Relaxed structures from a DFT study of these cases:
- P on Si's site with added H near the interface of Si4O5N2 on Si(001)
- P on Si's site near the interface of Si4O5N2 on Si(001)

They can include metastable forms and reference structures, such as a clean host or a free molecule. Learned potentials proposed many of the starting structures, and made any amorphous part.

A periodic cell (H7N22O54PSi153, charge +2), relaxed in r2SCAN:
237
Lattice="11.5491 0 0 0 11.5491 0 -0.5436 -0.5228 28.8671" pbc="T T T"
O 10.912 7.297 0.155
O 3.304 11.325 0.314
O 0.399 11.352 0.291
Si 10.305 11.417 0.493
Si 9.295 3.841 0.553
O 5.152 6.027 0.581
Si 4.571 7.537 0.645
Si 4.945 11.256 0.62
Si 2.192 3.559 0.656
Si 5.189 3.283 0.821
Si 9.47 7.449 1.002
Si 2.271 7.588 1.006
Si 1.847 11.352 1.113
Si 9.56 1.79 1.799
O 5.555 8.074 1.829
Si 5.472 5.238 2.025
Si 1.792 5.528 2.018
Si 9.553 9.582 1.953
Si 5.484 1.459 2.13
Si 1.838 1.825 2.229
Si 9.384 5.512 2.217
Si 5.535 9.665 2.277
Si 1.818 9.423 2.37
Si 7.584 1.721 3.252
Si 11.35 1.86 3.401
Si 7.392 5.604 3.403
Si 11.404 5.559 3.421
Si 7.617 9.654 3.379
Si 3.651 5.563 3.497
Si 11.339 9.457 3.505
Si 3.697 1.725 3.626
Si 3.689 9.569 3.73
Si 7.496 3.65 4.721
Si 7.498 7.61 4.69
Si 7.582 -0.064 4.807
Si 11.353 7.5 4.802
Si 11.36 11.45 4.773
Si 3.7 3.688 4.907
Si 11.376 3.703 4.85
Si 3.698 7.515 4.863
Si 3.642 11.449 5.046
Si 9.404 7.535 6.123
Si 1.664 -0.11 6.244
Si 9.475 -0.104 6.182
Si 1.745 3.685 6.226
Si 5.646 3.673 6.206
Si 9.411 3.702 6.152
Si 1.734 7.537 6.173
Si 5.642 7.558 6.171
Si 5.66 11.429 6.213
Si 5.65 5.63 7.538
Si 9.416 5.633 7.526
Si 1.705 9.477 7.521
Si 5.619 9.483 7.54
Si 9.441 9.481 7.497
Si 1.722 1.785 7.604
Si 5.631 1.77 7.587
Si 9.45 1.795 7.561
Si 1.743 5.631 7.564
Si 3.682 1.758 8.908
Si 7.539 1.764 8.945
Si 11.359 1.785 8.946
Si 3.698 5.636 8.898
Si 7.533 5.636 8.937
Si 11.351 5.636 8.909
Si 3.647 9.5 8.853
Si 7.538 9.494 8.901
Si 11.354 9.49 8.889
Si 3.689 3.684 10.244
Si 3.66 7.6 10.234
Si -0.181 -0.157 10.297
Si 3.659 -0.165 10.266
Si 7.526 -0.161 10.319
Si -0.181 3.704 10.278
Si 7.526 3.695 10.272
Si -0.179 7.591 10.255
Si 7.532 7.587 10.27
Si 1.769 3.659 11.607
Si 5.598 3.693 11.62
Si 9.441 3.662 11.618
Si 1.745 7.565 11.629
Si 9.463 7.615 11.62
Si 5.579 7.668 11.593
Si 1.76 -0.16 11.663
Si 5.558 -0.159 11.652
Si 9.461 -0.153 11.683
Si 5.55 5.709 12.837
Si 1.753 5.588 12.927
Si 9.479 5.636 12.851
Si 1.741 1.765 13.039
Si 5.564 1.763 13.001
Si 9.437 1.772 13.046
Si 1.797 9.47 13.047
Si 5.617 9.521 13.103
Si 9.45 9.49 13.08
Si 7.514 5.791 14.056
Si -0.193 5.439 14.242
Si 3.684 5.656 14.276
Si -0.186 1.713 14.421
Si 7.475 1.729 14.373
Si 3.669 1.815 14.41
Si -0.133 9.438 14.396
Si 3.691 9.482 14.5
Si 7.552 9.635 14.514
Si 7.314 3.861 15.276
Si -0.114 7.369 15.524
Si 7.527 7.57 15.606
Si 3.64 3.808 15.735
Si -0.199 -0.222 15.807
Si 3.731 -0.088 15.802
Si 11.242 3.616 15.82
Si 3.731 7.472 15.817
Si 7.624 -0.007 16.052
Si 9.035 3.86 16.75
Si 5.63 4.448 16.814
P 1.712 6.877 16.849
Si 9.492 7.081 16.799
Si 1.741 0.201 16.995
H 1.73 1.705 17.037
Si 1.696 4.252 17.029
Si 5.771 6.797 16.974
Si 5.58 -0.015 17.281
N 9.253 5.431 17.413
Si 9.669 -0.049 17.479
O 8.293 2.763 17.791
O 1.489 7.917 18.107
O 5.354 10.117 18.199
N 5.631 1.349 18.427
O 6.032 3.958 18.365
N 9.818 7.609 18.441
O 10.222 1.111 18.534
O 9.493 10.21 18.457
Si 6.894 2.6 18.617
O 1.969 3.755 18.561
O 6.184 7.008 18.562
Si 9.67 5.974 18.958
Si 1.824 -0.04 19.319
Si 9.402 8.92 19.428
O 11.092 5.367 19.452
N 3.539 -0.112 19.622
Si 4.495 10.036 19.567
Si 1.663 8.348 19.653
O 3.443 8.596 19.689
Si 4.533 1.342 19.796
N 1.033 1.483 19.928
Si 7.124 7.056 19.906
Si 10.847 1.319 20.034
Si 1.911 3.028 20.033
N 7.809 8.652 20.012
N 1.183 9.963 20.005
O 7.388 2.31 20.117
N 8.447 5.903 20.122
H 3.971 7.862 20.052
N 3.472 2.522 20.565
O 1.312 7.051 20.579
O 7.54 -0.31 20.789
Si 0.382 5.632 20.819
O 10.397 9.006 20.764
O 5.424 9.654 20.81
O 10.613 -0.026 20.893
O 10.133 2.488 20.899
O 1.304 4.267 20.98
H 6.12 6.857 20.956
Si 7.05 9.731 21.087
Si 7.037 1.177 21.245
Si -0.095 10.187 21.192
N 5.351 1.138 21.337
Si 8.977 5.634 21.746
N 10.719 5.861 22.022
H 2.878 0.524 22.076
Si 3.868 1.603 22.089
O 8.591 4.14 22.212
Si 9.24 2.665 22.277
O 7.992 1.63 22.461
O 8.066 6.707 22.532
O 7.33 9.273 22.612
O 0.602 10.368 22.637
Si 7.218 7.817 23.34
O 5.625 7.454 23.353
O 3.947 2.047 23.644
O 10.171 2.463 23.562
Si 10.943 6.163 23.726
H 1.097 4.596 23.81
O 10.8 7.75 24.049
Si 1.022 10.894 24.161
N 0.846 5.451 24.291
O 3.223 8.104 24.317
O 2.526 -0.063 24.36
H 7.075 4.346 24.356
O 9.612 5.539 24.428
O 0.05 0.557 24.57
Si 4.699 7.522 24.691
Si 3.586 1.042 24.929
Si 10.495 1.672 24.94
N 7.826 7.746 24.927
N 0.872 9.488 25.107
N 7.092 4.954 25.162
Si 8.368 6.078 25.328
Si 10.898 8.759 25.334
O 4.925 0.279 25.413
O 4.592 6.034 25.359
O 9.784 9.921 25.409
Si 2.192 8.506 25.531
O 9.217 0.926 25.592
N 5.372 8.629 25.818
O 11.035 2.785 25.961
Si 1.339 5.546 25.957
Si 7.052 8.838 26.046
N 7.272 10.558 26.018
O 3.021 1.953 26.133
Si 5.717 5.148 26.165
O 1.796 7.077 26.18
Si 8.901 11.019 26.237
O 2.467 4.467 26.378
O 2.95 9.384 26.642
Si 5.936 -0.073 26.656
O 10.874 7.91 26.7
N 5.086 3.675 26.788
N 8.864 6.153 26.943
Si 3.393 3.292 27.016
N -0.003 5.254 27.001
Si 4.444 9.111 27.171
O 6.495 1.308 27.295
Si -0.395 3.612 27.344
O 6.285 6.047 27.402
Si 10.454 6.511 27.422
O 7.453 8.384 27.556
O 9.233 11.009 27.824
Si 6.072 2.759 27.926
N 5.095 10.548 27.874
Si 7.619 6.795 27.952
O 0.714 2.831 28.205
O 4.365 7.894 28.212
O 9.868 3.578 28.284
O 7.417 3.465 28.48
H 1.209 7.307 28.517
N 3.183 2.992 28.727

A periodic cell (H7N22O54PSi153), relaxed in r2SCAN:
237
Lattice="11.5491 0 0 0 11.5491 0 -0.5436 -0.5228 28.8671" pbc="T T T"
O 10.911 7.314 0.159
O 0.4 11.342 0.291
O 3.312 11.32 0.323
Si 10.305 11.422 0.488
Si 2.199 3.556 0.626
Si 9.3 3.857 0.586
O 5.164 6.023 0.588
Si 4.583 7.533 0.648
Si 4.955 11.255 0.624
Si 5.206 3.289 0.814
Si 9.467 7.451 1
Si 2.282 7.578 1.012
Si 1.851 11.343 1.113
Si 9.57 1.789 1.806
O 5.569 8.07 1.829
Si 5.479 5.233 2.034
Si 1.796 5.512 2.012
Si 9.556 9.581 1.955
Si 5.496 1.461 2.124
Si 1.843 1.824 2.213
Si 9.37 5.524 2.24
Si 5.545 9.659 2.282
Si 1.827 9.414 2.371
Si 7.594 1.71 3.258
Si 11.365 1.847 3.403
Si 11.408 5.543 3.422
Si 7.388 5.597 3.429
Si 7.625 9.643 3.388
Si 3.654 5.543 3.5
Si 11.347 9.44 3.503
Si 3.704 1.714 3.616
Si 3.699 9.551 3.732
Si 7.508 3.633 4.736
Si 7.506 7.6 4.708
Si 7.596 -0.078 4.815
Si 11.368 7.481 4.804
Si 11.38 11.431 4.771
Si 3.713 3.667 4.913
Si 11.39 3.685 4.856
Si 3.71 7.496 4.867
Si 3.656 11.435 5.04
Si 9.422 7.507 6.13
Si 5.659 3.644 6.221
Si 1.76 3.659 6.234
Si 9.428 3.674 6.164
Si 1.749 7.511 6.18
Si 5.65 7.535 6.184
Si 1.683 11.412 6.244
Si 5.671 11.405 6.217
Si 9.497 11.417 6.182
Si 9.437 5.605 7.537
Si 1.728 9.451 7.527
Si 5.634 9.46 7.549
Si 9.468 9.451 7.5
Si 5.649 1.735 7.602
Si 1.742 1.752 7.609
Si 9.476 1.757 7.567
Si 1.763 5.605 7.573
Si 5.668 5.603 7.552
Si 3.697 1.717 8.922
Si 3.717 5.605 8.913
Si 11.373 5.604 8.922
Si 3.666 9.466 8.867
Si 7.564 9.454 8.898
Si 11.38 9.453 8.897
Si -0.166 1.743 8.957
Si 7.568 1.705 8.951
Si 7.555 5.599 8.95
Si 3.709 3.645 10.254
Si 7.56 3.637 10.263
Si -0.152 3.663 10.284
Si -0.147 7.557 10.272
Si 3.683 7.568 10.252
Si 7.561 7.557 10.279
Si -0.151 11.348 10.311
Si 3.679 11.343 10.287
Si 7.56 11.326 10.335
Si 1.791 3.624 11.624
Si 5.637 3.625 11.603
Si 9.469 3.612 11.618
Si 5.61 7.625 11.604
Si 9.493 7.578 11.633
Si 1.773 7.522 11.658
Si 1.781 11.335 11.69
Si 5.588 11.318 11.664
Si 9.498 11.328 11.706
Si 5.598 5.638 12.8
Si 9.523 5.588 12.842
Si 1.767 1.72 13.046
Si 5.601 1.695 12.994
Si 9.47 1.717 13.042
Si 1.789 5.543 12.958
Si 1.818 9.42 13.092
Si 9.506 9.429 13.132
Si 5.618 9.463 13.144
Si 7.553 5.754 14.026
Si 3.766 5.577 14.246
Si -0.176 5.424 14.26
Si -0.165 1.67 14.426
Si 3.711 1.721 14.398
Si 7.511 1.694 14.369
Si -0.081 9.33 14.492
Si 7.577 9.597 14.525
Si 3.694 9.382 14.571
Si 7.374 3.834 15.262
Si 7.557 7.521 15.587
Si 3.715 3.704 15.681
Si 0.029 7.25 15.668
Si -0.158 -0.254 15.824
Si 3.715 -0.149 15.838
Si -0.246 3.58 15.803
Si 3.694 7.313 15.836
Si 7.631 -0.027 16.061
Si 9.095 3.855 16.739
Si 5.674 4.421 16.776
Si 9.53 7.082 16.797
Si 1.792 4.25 16.917
Si 5.777 6.77 16.94
H 1.752 1.694 17.01
P 1.818 6.563 16.963
Si 1.742 0.196 17.078
Si 5.578 -0.019 17.301
N 9.254 5.427 17.41
Si 9.693 -0.017 17.48
O 8.333 2.751 17.765
O 0.899 8.777 18.154
H 0.119 9.34 18.167
O 5.341 10.143 18.205
O 6.085 3.964 18.335
N 5.663 1.37 18.415
O 10.255 1.143 18.535
O 2.028 3.748 18.475
O 6.259 6.97 18.503
N 9.72 7.632 18.458
O 9.539 10.231 18.458
Si 6.931 2.602 18.593
Si 9.631 5.991 18.955
Si 1.823 0.093 19.442
O 11.056 5.405 19.442
O 3.247 8.793 19.398
Si 9.346 8.959 19.454
Si 4.35 9.994 19.505
N 3.551 -0.012 19.604
Si 1.627 8.653 19.62
Si 4.548 1.391 19.779
Si 7.095 7.069 19.89
Si 10.848 1.437 20.04
N 1.025 1.632 19.973
Si 1.946 3.16 19.988
N 7.753 8.682 20.02
O 7.429 2.319 20.095
N 8.428 5.917 20.139
N 1.188 10.227 20.277
O 1.216 7.255 20.437
N 3.494 2.61 20.55
Si 0.415 5.805 20.726
O 7.49 -0.298 20.803
O 10.341 9.15 20.78
O 5.32 9.686 20.771
O 10.123 2.632 20.871
O 1.381 4.458 20.894
H 6.095 6.861 20.938
O 10.529 0.148 20.962
Si 6.926 9.754 21.058
Si 7.041 1.208 21.233
N 5.361 1.225 21.339
Si -0.19 10.353 21.278
Si 9.005 5.682 21.739
N 10.753 5.944 21.996
H 2.869 0.618 22.067
Si 3.872 1.688 22.06
Si 9.253 2.715 22.265
O 8.627 4.203 22.28
O 8.006 1.678 22.442
O 8.092 6.749 22.546
O 7.23 9.299 22.596
O 0.347 10.5 22.804
Si 7.202 7.845 23.317
O 5.624 7.424 23.374
O 10.199 2.432 23.54
O 3.956 2.091 23.641
H 1.296 4.807 23.706
Si 10.973 6.216 23.695
O 10.822 7.799 24.062
Si 0.973 10.97 24.247
H 7.074 4.427 24.312
N 0.863 5.502 24.3
O 3.219 8.118 24.343
O 2.503 -0.018 24.353
O 9.656 5.592 24.434
Si 4.695 7.527 24.694
O 0.087 0.647 24.806
Si 3.581 1.077 24.903
N 7.832 7.784 24.911
Si 10.454 1.724 24.97
N 7.114 4.987 25.152
N 0.881 9.533 25.164
Si 8.39 6.122 25.303
Si 10.906 8.798 25.343
O 4.904 0.291 25.414
O 4.592 6.043 25.379
O 9.787 9.959 25.416
O 9.164 0.957 25.582
Si 2.196 8.54 25.555
N 5.375 8.633 25.823
O 10.874 2.886 25.995
Si 1.352 5.583 25.959
Si 7.055 8.853 26.035
N 7.264 10.572 26.019
O 3.031 1.986 26.122
Si 5.739 5.165 26.158
O 1.807 7.112 26.22
Si 8.888 11.048 26.232
O 2.482 4.504 26.389
Si 5.923 -0.063 26.647
O 10.867 7.955 26.718
O 2.967 9.409 26.665
N 5.107 3.692 26.785
N 8.874 6.18 26.93
Si 3.409 3.317 27.003
N 0.013 5.301 27.009
Si 4.458 9.115 27.178
O 6.485 1.313 27.291
Si -0.405 3.673 27.367
O 6.298 6.049 27.412
Si 10.459 6.548 27.42
O 7.456 8.399 27.55
O 9.23 11.04 27.823
Si 6.092 2.771 27.917
Si 7.63 6.811 27.941
N 5.107 10.552 27.882
O 0.738 2.85 28.154
O 4.375 7.895 28.219
O 7.467 3.443 28.445
O 9.938 3.682 28.413
H 1.219 7.301 28.525
N 3.201 2.997 28.717

A periodic cell (H7N22O54PSi153), relaxed in r2SCAN:
237
Lattice="11.5491 0 0 0 11.5491 0 -0.5436 -0.5228 28.8671" pbc="T T T"
O 10.919 7.295 0.139
O 0.414 11.342 0.301
O 3.322 11.315 0.332
Si 10.319 11.412 0.502
Si 9.307 3.841 0.568
O 5.169 6.019 0.595
Si 4.964 11.25 0.633
Si 2.199 3.559 0.654
Si 4.593 7.531 0.655
Si 5.195 3.282 0.824
Si 9.483 7.444 0.994
Si 2.295 7.575 1.024
Si 1.863 11.343 1.126
Si 9.583 1.784 1.812
O 5.588 8.069 1.829
Si 5.491 5.227 2.04
Si 1.816 5.514 2.036
Si 9.575 9.57 1.964
Si 5.505 1.457 2.135
Si 1.86 1.821 2.234
Si 9.4 5.511 2.226
Si 5.562 9.656 2.288
Si 1.844 9.413 2.383
Si 7.607 1.709 3.268
Si 11.378 1.845 3.414
Si 11.425 5.541 3.433
Si 7.414 5.587 3.423
Si 7.642 9.639 3.398
Si 3.677 5.542 3.518
Si 11.365 9.437 3.515
Si 3.721 1.711 3.637
Si 3.719 9.551 3.743
Si 7.528 3.632 4.748
Si 7.528 7.592 4.711
Si 7.613 -0.079 4.828
Si 11.388 7.48 4.814
Si 11.398 11.43 4.783
Si 3.736 3.666 4.933
Si 11.409 3.684 4.869
Si 3.732 7.497 4.88
Si 3.678 11.432 5.059
Si 9.443 7.507 6.136
Si 5.683 3.646 6.243
Si 1.779 3.66 6.25
Si 9.449 3.675 6.178
Si 1.769 7.511 6.19
Si 5.674 7.536 6.195
Si 5.692 11.41 6.241
Si 9.517 11.419 6.193
Si 1.702 11.413 6.259
Si 9.462 5.61 7.548
Si 1.749 9.45 7.539
Si 9.495 9.451 7.506
Si 5.674 1.74 7.636
Si 1.765 1.754 7.626
Si 9.503 1.759 7.581
Si 1.782 5.609 7.588
Si 5.69 5.609 7.571
Si 5.66 9.459 7.566
Si -0.154 5.614 8.939
Si 3.735 5.614 8.93
Si -0.147 9.452 8.91
Si 3.686 9.468 8.88
Si 7.599 9.452 8.907
Si -0.14 1.749 8.977
Si 3.712 1.731 8.953
Si 7.607 1.708 8.977
Si 7.584 5.61 8.962
Si -0.129 3.674 10.301
Si 3.712 3.668 10.287
Si 7.604 3.653 10.275
Si -0.125 7.565 10.296
Si 3.698 7.575 10.274
Si 7.607 7.565 10.298
Si -0.124 11.348 10.323
Si 3.699 11.342 10.304
Si 7.61 11.315 10.353
Si 5.67 3.632 11.591
Si 9.505 3.649 11.646
Si 5.643 7.632 11.598
Si 1.798 -0.213 11.713
Si 1.79 3.68 11.675
Si 1.792 7.534 11.69
Si 9.528 7.573 11.677
Si 5.627 11.306 11.655
Si 9.547 11.307 11.744
Si 5.656 5.644 12.785
Si 9.633 5.602 12.917
Si 1.772 1.742 13.041
Si 5.644 1.69 12.96
Si 9.487 1.729 13.028
Si 1.742 5.595 13.049
Si 1.825 9.425 13.132
Si 5.664 9.46 13.143
Si 9.58 9.409 13.202
Si 7.613 5.756 14.016
Si 3.807 5.581 14.197
Si 3.748 1.7 14.339
Si -0.165 1.726 14.417
Si 7.532 1.683 14.36
Si -0.156 5.745 14.493
Si 7.613 9.593 14.536
Si -0.013 9.341 14.627
Si 3.733 9.381 14.556
Si 7.396 3.824 15.238
Si 3.811 3.678 15.602
Si 7.685 7.516 15.584
Si -0.292 3.663 15.732
Si -0.177 -0.177 15.824
Si 3.739 -0.141 15.801
Si 3.847 7.303 15.795
Si 7.635 -0.03 16.06
Si 0.291 7.726 16.41
Si 9.085 3.868 16.745
Si 1.812 4.193 16.671
Si 5.716 4.424 16.762
Si 5.89 6.767 16.912
Si 9.639 7.115 16.852
Si 1.757 0.274 16.993
H 1.843 1.784 16.992
P 2.09 6.422 16.991
Si 5.572 -0.019 17.288
N 9.232 5.445 17.395
Si 9.667 -0.06 17.497
O 8.325 2.776 17.791
O 0.772 8.67 17.831
O 5.304 10.141 18.176
O 6.061 3.951 18.334
N 5.638 1.36 18.423
O 2.166 3.883 18.513
O 6.23 6.955 18.508
O 9.396 10.212 18.471
O 10.196 1.102 18.569
Si 6.915 2.594 18.6
N 9.652 7.59 18.554
H 2.49 4.795 18.712
Si 9.535 5.946 18.972
O 3.133 8.808 19.213
Si 1.782 0.075 19.315
Si 1.481 8.62 19.3
O 10.956 5.304 19.435
Si 4.271 9.96 19.439
Si 9.293 8.949 19.487
N 3.497 -0.03 19.592
Si 4.518 1.351 19.782
N 0.986 1.649 19.891
Si 7.043 7.039 19.91
Si 10.805 1.423 20.048
N 1.054 10.188 20.013
O 7.401 2.292 20.105
Si 1.91 3.109 20.07
N 7.699 8.644 20.059
N 8.336 5.843 20.154
O 1.089 7.246 20.226
N 3.463 2.586 20.58
Si 0.33 5.814 20.664
O 5.228 9.63 20.718
O 7.421 -0.339 20.801
O 10.28 9.16 20.812
O 10.094 2.62 20.885
O 1.349 4.473 20.85
H 6.022 6.826 20.938
O 10.573 0.158 21.021
Si 6.832 9.717 21.051
Si 7.011 1.173 21.234
Si -0.171 10.317 21.201
N 5.327 1.192 21.342
Si 8.953 5.658 21.743
N 10.713 5.94 21.971
H 2.835 0.591 22.076
Si 3.851 1.647 22.08
Si 9.215 2.697 22.276
O 8.587 4.182 22.302
O 7.981 1.641 22.44
O 8.061 6.748 22.539
O 7.118 9.286 22.603
O 0.522 10.414 22.676
Si 7.158 7.83 23.318
O 5.595 7.365 23.387
O 10.159 2.44 23.552
O 3.941 2.067 23.652
H 1.273 4.806 23.68
Si 10.948 6.214 23.674
O 10.793 7.795 24.034
Si 1.005 10.914 24.167
H 7.049 4.419 24.317
N 0.841 5.499 24.277
O 3.209 8.098 24.345
O 2.519 -0.052 24.362
O 9.634 5.588 24.418
O 0.061 0.58 24.645
Si 4.679 7.506 24.711
Si 3.58 1.052 24.921
Si 10.479 1.683 24.943
N 7.811 7.779 24.904
N 0.874 9.507 25.127
N 7.095 4.982 25.155
Si 8.372 6.118 25.296
Si 10.898 8.781 25.325
O 4.915 0.285 25.421
O 4.57 6.032 25.415
O 9.78 9.939 25.419
O 9.202 0.94 25.608
Si 2.182 8.516 25.553
N 5.363 8.63 25.822
Si 1.337 5.56 25.94
O 10.996 2.807 25.968
Si 7.045 8.848 26.035
N 7.267 10.567 26.027
O 3.025 1.959 26.138
Si 5.728 5.154 26.175
O 1.798 7.085 26.214
Si 8.896 11.03 26.246
O 2.462 4.471 26.368
Si 5.928 -0.069 26.658
O 10.874 7.925 26.691
O 2.947 9.388 26.667
N 5.096 3.679 26.792
N 8.865 6.175 26.919
Si 3.397 3.301 27.009
N -0.004 5.266 26.983
Si 4.445 9.111 27.179
O 6.491 1.308 27.302
Si -0.397 3.63 27.343
O 6.296 6.037 27.424
Si 10.455 6.523 27.401
O 7.448 8.39 27.548
O 9.238 11.011 27.835
Si 6.077 2.76 27.932
Si 7.63 6.804 27.943
N 5.1 10.546 27.882
O 0.719 2.849 28.201
O 4.375 7.892 28.221
O 9.883 3.611 28.309
O 7.431 3.448 28.487
H 1.226 7.284 28.536
N 3.19 2.997 28.724

A periodic cell (H7N22O54PSi153), relaxed in r2SCAN:
237
Lattice="11.5491 0 0 0 11.5491 0 -0.5436 -0.5228 28.8671" pbc="T T T"
O 10.917 7.3 0.133
O 3.32 11.324 0.331
O 0.414 11.351 0.303
Si 10.318 11.415 0.503
Si 9.305 3.845 0.568
O 5.169 6.029 0.597
Si 4.963 11.259 0.631
Si 2.2 3.567 0.657
Si 4.591 7.54 0.657
Si 5.193 3.291 0.824
Si 9.483 7.449 0.993
Si 2.294 7.586 1.027
Si 1.863 11.352 1.128
Si 9.583 1.79 1.812
O 5.587 8.079 1.83
Si 5.491 5.236 2.041
Si 1.817 5.524 2.039
Si 9.577 9.575 1.966
Si 5.505 1.466 2.135
Si 1.861 1.83 2.237
Si 9.401 5.518 2.226
Si 5.564 9.667 2.289
Si 1.846 9.424 2.388
Si 7.607 1.719 3.269
Si 11.378 1.855 3.416
Si 7.415 5.598 3.424
Si 11.425 5.552 3.434
Si 7.643 9.649 3.4
Si 3.679 5.555 3.52
Si 11.367 9.448 3.519
Si 3.723 1.722 3.639
Si 3.722 9.565 3.747
Si 7.53 3.644 4.749
Si 7.53 7.603 4.713
Si 7.615 -0.068 4.83
Si 11.389 7.491 4.817
Si 11.399 11.442 4.787
Si 3.739 3.679 4.934
Si 11.41 3.695 4.869
Si 3.736 7.511 4.884
Si 3.682 11.446 5.065
Si 9.445 7.522 6.141
Si 5.686 3.661 6.244
Si 9.451 3.689 6.179
Si 1.772 7.526 6.193
Si 5.678 7.551 6.2
Si 5.698 11.426 6.247
Si 9.519 11.434 6.197
Si 1.781 3.674 6.25
Si 1.705 11.428 6.262
Si 1.752 9.465 7.542
Si 9.497 9.467 7.512
Si 1.768 1.77 7.629
Si 5.681 1.758 7.641
Si 9.506 1.776 7.583
Si 1.786 5.623 7.589
Si 5.694 5.623 7.574
Si 9.465 5.623 7.55
Si 5.666 9.476 7.572
Si -0.15 5.629 8.941
Si 3.738 5.629 8.932
Si -0.143 9.47 8.914
Si 3.69 9.485 8.883
Si 7.603 9.473 8.918
Si 3.717 1.748 8.954
Si 7.614 1.734 8.985
Si -0.137 1.768 8.98
Si 7.588 5.625 8.966
Si -0.12 -0.182 10.326
Si 3.7 -0.188 10.306
Si -0.123 3.693 10.307
Si 3.72 3.682 10.29
Si 7.617 3.677 10.293
Si -0.12 7.581 10.297
Si 3.704 7.591 10.273
Si 7.61 7.578 10.302
Si 7.613 11.343 10.36
Si 5.676 3.649 11.599
Si 5.647 7.642 11.602
Si 1.802 -0.19 11.718
Si 9.552 -0.205 11.748
Si 1.798 3.688 11.675
Si 9.522 3.683 11.669
Si 1.798 7.55 11.688
Si 9.533 7.593 11.677
Si 5.626 11.333 11.657
Si 5.662 5.658 12.798
Si 9.652 5.643 12.948
Si 5.636 1.712 12.974
Si 9.508 1.761 13.047
Si 1.765 5.608 13.039
Si 1.774 1.759 13.058
Si 1.824 9.443 13.128
Si 5.665 9.48 13.133
Si 9.573 9.437 13.187
Si 7.62 5.771 14.029
Si 3.812 5.578 14.208
Si 3.744 1.742 14.365
Si 7.538 1.705 14.352
Si -0.151 1.77 14.453
Si -0.106 5.736 14.503
Si 3.739 9.397 14.543
Si 7.61 9.614 14.528
Si -0.03 9.364 14.606
Si 7.415 3.835 15.246
Si 7.67 7.542 15.586
Si 3.772 3.715 15.655
Si -0.186 -0.171 15.821
Si 3.733 -0.131 15.792
Si -0.205 3.704 15.805
Si 3.841 7.318 15.777
Si 7.643 -0.008 16.049
Si 0.261 7.644 16.278
Si 9.12 3.866 16.737
Si 5.721 4.426 16.759
Si 9.613 7.125 16.848
Si 1.868 4.22 16.923
Si 5.885 6.771 16.902
Si 1.749 0.249 16.991
H 1.831 1.745 16.963
P 2.124 6.513 17.079
Si 5.577 0.013 17.258
N 9.201 5.456 17.38
Si 9.666 -0.052 17.502
O 8.34 2.778 17.788
O 0.674 8.709 17.793
O 5.324 10.152 18.163
O 6.08 3.964 18.334
N 5.635 1.371 18.414
O 2.082 3.693 18.471
O 6.165 6.995 18.518
N 9.642 7.591 18.548
O 9.377 10.216 18.471
O 10.201 1.096 18.581
Si 6.927 2.603 18.592
H 3.45 7.991 18.634
Si 9.509 5.943 18.958
O 3.142 8.771 19.159
Si 1.764 0.083 19.317
Si 1.28 8.596 19.269
O 10.918 5.282 19.421
Si 4.337 10.041 19.442
Si 9.283 8.948 19.477
N 3.493 -0.032 19.585
Si 4.511 1.385 19.773
N 0.992 1.602 19.941
Si 7.021 7.04 19.905
Si 1.915 3.131 19.978
N 1.079 10.156 20.026
Si 10.817 1.404 20.064
O 7.401 2.285 20.098
N 8.31 5.845 20.142
N 7.693 8.642 20.061
O 1.029 7.239 20.208
N 3.453 2.582 20.566
Si 0.307 5.76 20.648
O 5.226 9.614 20.718
O 7.408 -0.342 20.802
O 1.325 4.454 20.84
O 10.297 9.136 20.791
O 10.093 2.596 20.898
H 6.005 6.837 20.941
O 10.553 0.122 21.015
Si 6.845 9.713 21.062
Si 6.999 1.176 21.23
Si -0.17 10.302 21.211
N 5.316 1.189 21.33
Si 8.935 5.651 21.732
N 10.695 5.928 21.96
H 2.833 0.581 22.069
Si 3.832 1.654 22.064
Si 9.205 2.69 22.277
O 8.57 4.175 22.288
O 7.967 1.636 22.441
O 8.048 6.743 22.533
O 7.115 9.282 22.609
O 0.527 10.405 22.677
Si 7.151 7.821 23.322
O 5.584 7.368 23.385
O 3.929 2.067 23.64
O 10.137 2.446 23.564
H 1.282 4.826 23.662
Si 10.937 6.208 23.662
O 10.783 7.794 24.019
Si 1.002 10.914 24.17
H 7.046 4.409 24.321
N 0.831 5.498 24.27
O 3.202 8.1 24.344
O 2.514 -0.053 24.364
O 9.625 5.587 24.414
O 0.051 0.578 24.633
Si 4.671 7.508 24.712
Si 3.577 1.057 24.913
Si 10.472 1.682 24.946
N 7.803 7.774 24.905
N 0.866 9.504 25.125
N 7.088 4.98 25.154
Si 8.366 6.113 25.297
Si 10.889 8.776 25.314
O 4.914 0.29 25.412
O 4.565 6.034 25.414
O 9.773 9.935 25.413
O 9.199 0.937 25.616
Si 2.175 8.514 25.553
N 5.356 8.633 25.82
Si 1.33 5.557 25.933
O 10.999 2.799 25.973
Si 7.038 8.848 26.035
N 7.263 10.567 26.026
O 3.025 1.96 26.134
Si 5.723 5.155 26.174
O 1.794 7.081 26.21
Si 8.892 11.026 26.248
O 2.456 4.47 26.361
Si 5.924 -0.064 26.653
O 10.867 7.918 26.678
O 2.939 9.387 26.666
N 5.092 3.681 26.791
N 8.859 6.172 26.919
Si 3.393 3.303 27.006
N -0.009 5.264 26.978
Si 4.438 9.116 27.178
O 6.487 1.312 27.299
Si -0.399 3.629 27.344
O 6.292 6.04 27.422
Si 10.45 6.521 27.397
O 7.444 8.39 27.546
O 9.237 11.002 27.836
Si 6.075 2.764 27.931
Si 7.626 6.805 27.943
N 5.093 10.553 27.877
O 0.717 2.853 28.206
O 4.374 7.899 28.222
O 9.88 3.613 28.308
O 7.429 3.451 28.486
H 1.224 7.295 28.538
N 3.189 3.004 28.723
